We ran r²SCAN on GaAl2P2As [#107] and found that its theoretical band gap is 0.00 eV.
When MgGa [C2/m] (-0.8% uniaxial strain along [001]) is calculated with BEEF-vdW, the theoretical band gap is 0.00 eV.